First-principles data

* amorphous form of InGaZnO4, Ga atom (bonded to 4 O; 3.92 Å from the defect) at an O vacancy holding two H (charge 0; as two H on metals; the missing O was bonded to 2 Ga and 1 Zn; nearest metals Ga at 1.9 Å, Zn at 2.1 Å, Ga at 2.5 Å, Ga at 3.1 Å and Zn at 3.4 Å): LAK on r2SCAN geometries (remark: such values missed their lab check; a learned potential made the glass) gallium-71 quadrupolar coupling C_Q -10.1 MHz